Computed values

r²SCAN+U gives Cr1 F5 Na1 O1 Rb2 [Fmm2, no. 42] a b-axis hole effective mass of 6.3 m_0 and a hole effective mass along the a axis of 8.6 m_0.
r²SCAN+rVV10 gives KNaPt(CN)4·3H2O [Cc, no. 9] a m*_h,∥c of 0.12 m_0.
r²SCAN+rVV10 gives C8H8CaO8 [P-1, no. 2] an effective hole mass along a direction 10° from the a axis of 38 m_0.
r²SCAN+rVV10 predicts that N2 O14 S3 [Cc, no. 9] has a m*_h,∥c of 3.1 m_0 and a b-axis hole effective mass of 6.2 m_0.
r²SCAN+rVV10 predicts that As2 Cs2 S6 U1 [C2/m, no. 12] has a b-axis hole effective mass of 0.95 m_0, a hole effective mass m_h* at 2° from [001] of 1.3 m_0 and a hole effective mass at 2° from the a* axis of 12 m_0.
DFT-r2SCAN gives Bi4 O11 V2 [C2, no. 5] an effective hole mass along a direction 2° from the a axis of 3.5 m_0, an effective mass of holes at 2° to the ab-plane normal of 4.7 m_0 and a b-axis hole effective mass of 8.1 m_0.
r²SCAN+rVV10 predicts that C10H17NO5S [P-1, no. 2] has a hole effective mass along a direction 5° from [1−10] of 5.3 m_0 and a hole effective mass m_h* at 5° from [001] of 18 m_0.
r²SCAN+U predicts that O8 Ti1 V3 [Cc, no. 9] has a m*_h,∥c of 1.7 m_0 and a b-axis hole effective mass of 2.2 m_0.
DFT-r2SCAN predicts that Gd4N2Se3 [C2/m] has an effective mass of holes at 7° to the ab-plane normal of 0.44 m_0, a b-axis hole effective mass of 1.5 m_0 and an effective hole mass along a direction 7° from the a axis of 3.6 m_0.
DFT-r2SCAN predicts that Ca3PbH2 [Cmcm] has a hole effective mass along the a axis of 0.19 m_0, a b-axis hole effective mass of 1.8 m_0 and a m*_h,∥c of 2.1 m_0.
r²SCAN+rVV10 predicts that C30H34P2S2 [P1, no. 1] has a b-axis hole effective mass of 2.9 m_0 and an effective hole mass along a direction 11° from the a axis of 38 m_0.
r²SCAN+rVV10 predicts that Cs4 La3 Np1 S8 [R-3m, no. 166] has a hole effective mass in the ab plane of 2.8 m_0 and a m*_h,∥c of 33 m_0.
DFT-r2SCAN gives Ga2 Mg1 O4 [P4122, no. 91] a hole effective mass in the ab plane of 1.6 m_0 and a m*_h,∥c of 3.9 m_0.
DFT-r2SCAN predicts that Ca4FeNi2C5 [C2/m] has a b-axis hole effective mass of 0.59 m_0, a hole effective mass along a direction 7° from [10−1] of 2.5 m_0 and a m*_h (∥ [101]) of 10 m_0.
r²SCAN+rVV10 predicts that Ag2 Bi1 Cs1 S3 [P21/c, no. 14] has a b-axis hole effective mass of 0.79 m_0, a hole effective mass m_h* at 5° from [001] of 1.2 m_0 and a hole effective mass at 5° from the a* axis of 4.9 m_0.
r²SCAN+rVV10 predicts that Cs2 Mn1 S4 Ti1 [Fddd, no. 70] has a hole effective mass along the a axis of 1.1 m_0 and a b-axis hole effective mass of 19 m_0.
r²SCAN+U predicts that Cr1 K1 O4 Sr1 [Pnma, no. 62] has a b-axis hole effective mass of 2.3 m_0, a m*_h,∥c of 4.1 m_0 and a hole effective mass along the a axis of 8.0 m_0.
DFT-r2SCAN gives Ba1 Gd1 Li1 S3 [C2/m, no. 12] a hole effective mass along a direction 27° from [101] of 1.2 m_0, a hole effective mass along a direction 11° from [10−1] of 2.7 m_0 and a b-axis hole effective mass of 3.8 m_0.
r²SCAN+rVV10 gives Mn1 Na6 Se4 [P63mc, no. 186] a hole effective mass in the ab plane of 5.3 m_0 and a m*_h,∥c of 3.3 m_0.
DFT-r2SCAN gives AgBiOSe [P4/nmm] a hole effective mass in the ab plane of 0.48 m_0 and a m*_h,∥c of 1.0 m_0.
DFT-r2SCAN predicts that double perovskite LiLa2NbO6 has a hole effective mass m_h* at 15° from [001] of 3.2 m_0, a b-axis hole effective mass of 4.6 m_0 and a hole effective mass at 15° from the a* axis of 6.0 m_0.
r²SCAN+U predicts that Ca1 Cr1 F5 [P21/c, no. 14] has a hole effective mass at 4° from the a* axis of 15 m_0 and a b-axis hole effective mass of 21 m_0.
r²SCAN+rVV10 predicts that Ag1 B1 Se2 [P-1, no. 2] has a hole effective mass along a direction 10° from [10−1] of 0.40 m_0, a hole effective mass along a direction 20° from [111] of 2.6 m_0 and a hole effective mass along a direction 22° from [1−11] of 4.4 m_0.
r²SCAN+rVV10 predicts that Cl8 Na2 Sn3 [C2/m, no. 12] has an effective hole mass along a direction 11° from the a axis of 1.8 m_0, a b-axis hole effective mass of 6.5 m_0 and an effective mass of holes at 11° to the ab-plane normal of 20 m_0.